## 4H-SiC (P63mc), phosphorus–carbon complex (P(C)–C(i)), C site with quasi-cubic stacking, spin magnetic moments of 1 μB in the +2 charge state and 0 μB in the +1 charge state, with the +1 state in a metastable atomic configuration
r2SCAN + one-dimensional multiphonon theory with HSE06 coupling results
remark: the pair isn't bound at some charges; such values missed their lab check badly, and real capture can be far faster
direct multiphonon hole capture cross-section at 300 K, charge state +1: 3.2e-18 cm²

## bare Pd(111), N atom (in H6NSi3; bonded to 3 Si, and to Pd of the surface) of reacted trisilylamine (split into H6NSi3 (on Pd) and 3 × H (on Pd)), coverage 0.95 per nm²
r2SCAN+rVV10 results
remark: other products may be lower
min. N-Si bond distance: 1.79 Å
longest N–Si bond length: 1.80 Å
N–Pd(surf) bond length: 2.30 Å
Δz above the uppermost heavy atom of the adsorbate-free surface: 2.2 Å

## amorphous InGaO_x (In/Ga = 1/5), Ga atom (bonded to 5 O; 3.76 Å from the defect) at an O vacancy with one H 2.9 Å away (charge -1; as H on metal; the missing O was bonded to 4 Ga; the metals nearest to the vacant site are Ga at 1.4 Å, Ga at 1.5 Å, Ga at 2.4 Å, Ga at 3.5 Å and Ga at 3.8 Å)
r2SCAN results
remark: such values missed their lab check; a learned potential made the glass; metals trap two of the electrons, and in HSE06 such forms are almost never as stable as charge +1
nuclear quadrupole coupling constant C_Q of ⁷¹Ga: -25.1 MHz
EFG asymmetry parameter η: 0.53

## reaction of W(NH2)Cl4 with NH3 to form W(NH2)2Cl3 and HCl in the gas phase
transition-state theory with Eckart tunneling on PW6B95-D3(BJ)//ωB97X-D3(BJ) results
remark: the same calculation in ωB97M-V missed its lab check on rates; strong spin-orbit coupling is left out
log10 k at 100 °C (high-pressure limit, k in cm³ molecule⁻¹ s⁻¹): -18.2
log10 k at 200 °C (high-pressure limit, k in cm³ molecule⁻¹ s⁻¹): -17.2
log10 k at 300 °C (high-pressure limit, k in cm³ molecule⁻¹ s⁻¹): -16.5
log10 k at 400 °C (high-pressure limit, k in cm³ molecule⁻¹ s⁻¹): -16.0

## amorphous InZnO_x (In/Zn = 1/5), In atom (bonded to 6 O at 2.06 to 2.55 Å), quenched, defect-free, sample ID 3
HSE06 on r2SCAN geometries results
remark: such values missed their lab check, which had only other elements; a learned potential made the glass
¹¹⁵In NMR quadrupolar coupling parameter C_Q: 190 MHz

## CHCHCCHCH2CHC* dissociation to CCHCH2CHCCHC* + H* at the (111) surface of platinum
harmonic transition-state theory on r2SCAN+rVV10//rev-vdW-DF2 results
remark: the same calculation in rev-vdW-DF2 missed its lab check on barriers
log10(k_1/s⁻¹), forward step, T = 200 °C: 6.3
log10(k_1/s⁻¹), forward step, T = 300 °C: 7.6
log10(k_1/s⁻¹), forward step, T = 400 °C: 8.4
lg(k_rev/s⁻¹) at 300 °C, site-normalised, unit coverages: 6.8

## (01-12) surface of InF3, reaction In* + PEt3(g) → In(PEt3)* at a top In atom (originally bonded to 6 F), A = 1.17 nm² per surface cell
r2SCAN+rVV10 results
remark: not checked against measurements
reaction energy of the ligand's uptake: -1.69 eV

## reaction 5 MoOCl4(g) + 13/3 Si3H8(g) → Mo5Si3(s) + 5 SiCl4(g) + 5 SiO(g) + 52/3 H2(g)
ωB97M-V with measured sublimation enthalpies and rev-vdW-DF2's formation energy of the solid results
remark: this method missed its lab check
Δ_rH(298 K): -20.94 eV

## F⁻-induced rupture of the Si–Si bond in the model silicon cluster SiH2F-SiH3 in water with NH4⁺ present, 3 additional explicit water molecules, 1 M preassociated etchant, associative pathway
DLPNO-CCSD(T)/CBS//B3LYP-D4 plus ωB97M-V/SMD solvation results
remark: this method missed its lab check; no saddle was found, so a constrained structure stands in for it
activation free energy from the separated reactants to the first transition state (Si–F bond formation) at 25 °C: 30.5 kJ mol⁻¹

## SiO2 on 4H-SiC(11-20), C atom (bonded to 3 Si at 1.77 to 1.78 Å; 2.1 Å from the defect's centre; 5.5 Å into the 4H-SiC from the interface) at a Si vacancy (charge -3; spin moment 1 μB; 3.8 Å into the 4H-SiC from the interface) in a stack
PBEsol ΔSCF on HSE06 geometries results
remark: atoms' shifts narrowly missed their lab check; one small model of the interface
initial-state contribution to the C 1s core-level shift relative to the mean line position inside defect-free 4H-SiC: -2.52 eV
final-state term of ΔBE(C 1s) vs. avg. BE inside defect-free 4H-SiC: -0.35 eV

## amorphous mixed oxide of indium, gallium and zinc in the atomic proportions 1:2:1, O atom (neighbours Ga at 1.82 Å (which has 4 O), Ga at 1.85 Å (4 O), In at 2.30 Å (4 O); 3.62 Å from the defect) at an O vacancy (charge 0; the missing O was bonded to 1 In and 3 Ga; nearest metals Ga at 1.4 Å, In at 2.0 Å, Ga at 2.3 Å, Ga at 2.6 Å and Ga at 3.5 Å), smeared by 1 eV, energy axis anchored to the peak position measured for ZnO
r2SCAN with half a core hole results
remark: not checked against measurements; a learned potential made the glass
O K-edge σ_abs at peak 1 of 4: 0.79 Mb
O K-edge XAS intensity at the top of peak 2 of 4 (as a cross section): 0.99 Mb
O K-edge absorption cross section at the 3rd of 4 peaks: 0.92 Mb
O K-edge NEXAFS peak height (absolute cross section, 4th of 4 peaks): 0.46 Mb

## an extra Cs atom in porous organosilicate glass (SiCOH) with two methyl groups to three Si, charge +1, mean over cells
r2SCAN+rVV10 on r2SCAN geometries results
remark: not checked against measurements; the glass is a bond-switching model; a saddle is unconfirmed
overall barrier to travel 10 Å from the most stable position: 0.62 eV

## an O dangling bond (backed by one Si) with added H near the interface of SiO2 on Si(111) (model 2), 0.7 Å into the amorphous SiO2 from interface 2
HSE06 results
remark: one site in one model; a lower structure may be missing; this method missed its lab check
H binding energy, E_F at the top of the Si valence band, reference interstitial H 1.5 Å into amorphous SiO2, positive when bound: 2.55 eV
hydrogen binding energy relative to the interstitial 1.5 Å inside amorphous SiO2, with the Fermi level at the middle of the Si band gap (positive if bound): 2.80 eV
H binding energy, E_F at the bottom of the Si conduction band, reference interstitial H 1.5 Å into amorphous SiO2, positive when bound: 2.78 eV

## diamond(111), with one H on each top C atom, after adsorbing 18.3 O per nm², reaction 1/2 O2(g) → O(surface), 0.88 nm² cell
rev-vdW-DF2//r2SCAN+rVV10 results
remark: r2SCAN+rVV10 missed its lab check on metals
mean differential reaction energy over the range from zero to this coverage: -1.47 eV
interval-averaged reaction energy (coverage from 9.1/nm² to the current coverage): -1.11 eV

## Te1 Zn1, cobalt replacing zinc, total magnetization (μB): 3 for q = 0, 2 for q = -1
HSE06 results
acceptor ionization energy (0/−): 1.60 eV
(0/−) charge transition level below the CBM: 0.65 eV

## gas-phase metathesis of MoF5 with SiH3N(CH3)2 to form Mo(N(CH3)2)F4 and SiH3F
ωB97M-V//ωB97X-D3(BJ) (ωB97X-V for some structures) results
remark: not checked against measurements
enthalpy of activation at 298 K (doublet pathway, from separated reactants): -67.1 kJ mol⁻¹

## bimolecular gas-phase exchange NbH3Cl2 + BH3 → NbH4Cl + BH2Cl
CCSD(T)//ωB97X-D3(BJ) results
remark: not checked against measurements
reaction enthalpy ΔH_r (298 K): 120.0 kJ mol⁻¹

## CH2CF2 adsorbed on Rh(100)
RPBE//rev-vdW-DF2 results
remark: the same calculation in rev-vdW-DF2 missed its lab check on binding energies
harmonic free energy of adsorption at 10 Pa and 200 °C: 0.69 eV
harmonic free energy of adsorption at 10 Pa and 300 °C: 0.94 eV
harmonic free energy of adsorption at 10 Pa and 400 °C: 1.20 eV

## Hf1 O4 Zr1 (Pc), vacancy–hydrogen complex (V(O)–H(i)), 2Hf+2Zr-coordinated O site (mean 2.19 Å), net spin polarization 0 μB in the -1 charge state and 1 μB in the -2 charge state, -2 state taken in its metastable configuration
HISS results
remark: from an extrapolated curve; such barriers missed their lab check, and real ones can be far lower
height of the crossing point above the initial-state minimum in the configuration coordinate diagram, electron capture at q = -1: 0.04 eV
Marcus electron-capture barrier, q = -1: 0.05 eV

## Ir(111) with no preadsorbed species, band of the antisymmetric N-C stretch of CH3 bonded to N (mixed with the rock of CH3 bonded to N; the higher in wavenumber of 2 such; one mode per cell) at the reacting site after the step SiMe3* → SiMe2* + Me* (earlier: SiMe3(NMe2) dissociates at its bond to NMe2), A_cell = 1.0 nm²
rev-vdW-DF2 results
remark: such values missed their lab check in r2SCAN+rVV10; the product may have lower forms
ν̃_harm: 1106 cm⁻¹

## beta-Ga2O3, osmium replacing gallium, charge +1, spin 1, on the Ga site with 6 O at a mean 2.00 Å, about Cs symmetry, nucleus: O with 2 Ga at 1.86 to 1.97 Å and 1 Os at 1.99 Å, 1.99 Å from the atom with the most spin, mean of 2 alike
DD-PBE0 on HSE06 geometries results
isotropic ¹⁷O HFCC: -4.75 MHz
¹⁷O anisotropic hfi parameter (A∥ − a)/2: -6.78 MHz
¹⁷O quadrupolar coupling constant C_Q: 4.88 MHz
Voronoi spin population of the atom: 0.078 electrons

## reaction Ni(iPr-dad)2* → Ni(CH3CH(CH3)NCHCHNC(CH3)CH3)(iPr-dad)* + H* on Ni/Si-terminated NiSi(111) precovered with 7.8 Ni per nm², 1.54 nm² cell, iPr-dad: 1,4-diisopropyl-1,4-diazabutadiene
harmonic transition-state theory on rev-vdW-DF2 results
remark: this method missed its lab check on clean surfaces' barriers; the barrier may be too high, as the path starts above the reactants' lowest state; may be too fast, as any rise to the separated fragments isn't counted
log10(k_1/s⁻¹), forward step, T = 200 °C: 2.7
log10(k_1/s⁻¹), forward step, T = 300 °C: 4.5
log10(k_1/s⁻¹), forward step, T = 400 °C: 5.9
log10 of the reaction probability per incident gas molecule at 300 °C: 0.0

## gas-phase dissociative electron attachment e⁻ + Ir(iPr-amd)(C2H4) → Ir(iPr-amd)⁻ (rearranged) + C2H4, iPr-amd: N,N'-diisopropylacetamidinato
PBE0-D3(BJ)//ωB97X-D3(BJ) results
remark: not checked against measurements; includes a large, rough spin-orbit shift; a ground state's spin is unsure
thermodynamic threshold (T = 0 K): 1.97 eV

## pre-reactive complex for gas-phase ligand exchange between ScBr3 and SiCl(CH3)3 to form ScBr2Cl and SiBr(CH3)3, total electron spin 0
ωB97X-D3(BJ) results
distance between the Sc and Br atoms whose bond is broken in the reaction: 2.44 Å
Mayer bond order of the reaction's scissile Sc–Br bond: 0.98
distance between the Si and Cl atoms whose bond is broken in the reaction: 2.17 Å
Mayer bond order of the reaction's scissile Si–Cl bond: 0.78
separation of the scandium and chlorine atoms between which the reaction forms a bond: 2.53 Å
MBO of the Sc–Cl bond that forms in the reaction: 0.47

## reaction Ni(CH2CHCH2)2(g) + 2 Si2H6(g) → NiSi2(s) + 2 SiH3CH2CHCH2(g) + 3 H2(g), per Ni(CH2CHCH2)2 consumed
ωB97M(2) with measured sublimation enthalpies and rev-vdW-DF2's formation energy of the solid results
remark: the same calculation in ωB97M-V missed its lab check
Δ_rH(298 K): -1.99 eV

## Pd substituted for one N atom 2.1 Å below the TiN(100) surface
RPBE on rescaled rev-vdW-DF2 geometries results
remark: the same calculation in rev-vdW-DF2 missed its lab check on pure metals
substitution energy of Pd for N, Pd from solid Pd, N returned to gaseous NH3 minus 3/2 H2: 5.43 eV
impurity segregation energy, E(this site) − E(same site type 4.3 Å deep): -0.03 eV

## Cs adatom on a free-standing GaSe monolayer containing a single top-layer Se vacancy, TS for passing through the sheet
r2SCAN+rVV10 results
deformation energy, E_def, of the 2D sheet: 5.41 eV

## (11-20)-oriented 4H-SiC with its surface capped by H atoms, neutral S atom on C's site, lateral cell size 1.07 nm²
r2SCAN+rVV10 results
mean length of the S atom's bonds to the host (in the second atomic layer): 2.31 Å
mean length of the S atom's bonds to the host (in the third atomic layer): 2.25 Å
mean length of the S atom's bonds to the host (in the fifth atomic layer): 2.25 Å

## a-Al2O3/a-InGa3Zn2O8 stack, O atom (bonded to 3 Al at 1.75 to 1.97 Å; 5.6 Å into the amorphous Al2O3 from the interface) in a stack
r2SCAN ΔSCF on HSE06 geometries results
remark: atoms' shifts narrowly missed their lab check; one small model of the interface
O 1s binding energy shift relative to the average inside the amorphous Al2O3: 0.01 eV

## clean In0.5Ga0.5As(110) slab, F atom (in F3S, which has no bond to the surface; bonded to S; F-S 1.58 Å) of reacted SF6 (split into F3S (with no bond to the surface), F (on In), F (on As) and F (on Ga)), areal coverage of 0.69 per square nanometer
r2SCAN ΔSCF on r2SCAN+rVV10 geometries results
remark: not checked against measurements; the alloy is an ordered stand-in; other products may be lower
initial-state term of ΔE_B(F 1s) relative to F attached to S in SF6 gas: 0.22 eV

## an O vacancy near the interface of SiO2 on relaxed Si0.25Ge0.75(001), 1.6 Å into the amorphous SiO2 from interface 2, at a site bonded to 2 Si
HISS results
remark: one site in one model; the same calculation in HSE06 missed its lab check
effective electron correlation energy, U_eff, of the defect in charge state +1: -2.40 eV

## reaction Al(N(CH3)2)Cl2* → AlCl2* + N(CH3)2* on Al/Cu-terminated η2-CuAl(001) (axes b < c < a)
harmonic transition-state theory on optB88-vdW//rev-vdW-DF2 results
remark: the same calculation in rev-vdW-DF2 missed its lab check on barriers
log10(k_1/s⁻¹), forward step, T = 200 °C: 1.4
log10(k_1/s⁻¹), forward step, T = 300 °C: 3.6
log10(k_1/s⁻¹), forward step, T = 400 °C: 5.1
lg(k_rev/s⁻¹) at 300 °C, site-normalised, unit coverages: 8.6
log10 of the reaction probability per incident gas molecule at 300 °C: 0.0